Compound & Case & Functional & Remark & Result \\
\hline
Ag interstitial near the amorphous Al$_2$O$_3$/amorphous InGaZn$_4$O$_7$ interface & in a-InGaZn$_4$O$_7$, 0.1 Å from interface 1, nearest neighbours 4 O (q = +3) and 4 O + 1 Zn (q = +1) & HISS & one site in one model; the glass itself may hold the carrier; not converged with the cell's size; its depth differs with its charge & +3/+2 trap level above the valence band edge of amorphous InGaZn$_4$O$_7$ 0.87 eV \\
C substituting for O, with H added, near the a-HfO$_2$/a-InGaZn$_4$O$_7$ interface & z = 3.7 Å into amorphous InGaZn$_4$O$_7$, with z = 0 at interface 1 & TASK & one site in one model; a metastable level in HSE06; the glass itself may hold the carrier; includes a wider rearrangement of the stack; the same calculation in HSE06 missed its lab check & +4/+3 trap level above the valence band edge of amorphous InGaZn$_4$O$_7$ 0.69 eV \\